DFT results

[P(OH)₄]+ in aqueous media (singlet tetrahedral complex) was studied in B3LYP-D4/C-PCM with 12 explicit outer waters (remark: a structure keeps a stray imaginary mode; a species often fell apart among outer waters), where its mean bond length from P to hydroxide equals 1.544 Å, its number of hydrogen bonds donated to the outer waters equals 4 and its number of hydrogen bonds accepted from the outer waters equals 1.